First-principles data

Task: estimate the DFT-LDA result for ordered Ta₀.₅Nb₀.₅N [P2/m, No. 10] (at 6 GPa).
Answer: theoretical band gap 0.00 eV

Q: What does GW (G₀W₀@PBEsol) give for bismuth pentafluoride [I4/m, No. 87]?
A: The theoretical band gap is 4.72 eV.